Calculated properties

Q: What does r²SCAN give for Tm4Mn4Sn7 (I4/mmm) (remark: 4f moments left out)?
A: The magnetic moment per atom is 0.00 μB per atom.

Task: estimate the r2SCAN+DMFT at 600 K result for O3-NaTiO₂.
Answer: relative change in resistivity for a tenfold reduction in the assumed scattering rate 65 %

Q: What does r²SCAN give for tetragonal rutile tin(IV) oxide?
A: The average O 1s screening shift is 1.66 eV.

Q: What does r2SCAN+rVV10 give for Ta₂Se (P4/nmm)?
A: The modulus of rigidity is 48 GPa and the elastic modulus (E) is 123 GPa.

Q: What does r2SCAN+U give for Ca₆ZnMnO₈ (P4/mmm)?
A: The modulus of rigidity is 82 GPa and the elastic modulus (E) is 202 GPa.

Q: What does r2SCAN+rVV10 give for the (116) surface of ZnSiSb2 (I-42d)?
A: The surface energy γ is 0.76 J/m².

Q: What does r²SCAN give for the (111) surface of Heusler Pd2MnAl (Fm-3m)?
A: The surface energy γ is 1.64 J/m².

Q: What does r2SCAN+rVV10 give for ZnInPS (R3m)?
A: The r2SCAN Boltzmann-transport lattice thermal conductivity κl along the best-conducting direction at room temperature is 17.05 W/m·K.

Task: estimate the GGA-PBEsol result for Ti2GeN (P63/mmc).
Answer: modulus of rigidity 97 GPa and elastic modulus (E) 248 GPa

Task: estimate the r²SCAN result for the (001) surface of Ti4NbN4 (I4/m).
Answer: surface energy γ 1.64 J/m²

Task: estimate the Boltzmann equation in r2SCAN result for GaAl2N3 (Cm).
Answer: proportion of κL due to wave-like phonon tunnelling at room temperature (Boltzmann equation, r2SCAN) 0.10 %, lattice thermal conductivity anisotropy ratio κ_max/κ_min at room temperature (BTE, r2SCAN) 1.47, lowest principal lattice thermal conductivity at room temperature from the phonon Boltzmann equation with r2SCAN force constants 105.80 W/m·K, ⟨Γ/ω⟩ (phonon BTE, r2SCAN, 300 K) 0.27 % and κl,avg at room temperature (r²SCAN) 129.2 W/m·K

Q: What does vdW-DF-cx give for CuRuO₄ (Pnc2)?
A: The volume per atom is 10.1 Å3/atom.

Q: What does r2SCAN+D4 give for Hf₃Te₂ (I4/mmm)?
A: The modulus of rigidity is 34 GPa and the elastic modulus (E) is 83 GPa.

Q: What does r²SCAN give for the (01-12) MgZr(BO₃)₂ surface (R-3)?
A: The ionisation energy is 8.04 eV.

Q: What does r²SCAN give for CaNiIn₄ (Cmcm)?
A: The magnetic moment per atom is 0.00 μB per atom.

Task: estimate the r2SCAN, from the optical spectrum result for La3Cu2Sn3 (Cmcm).
Answer: Drude plasma energy ħω_p 1.87 eV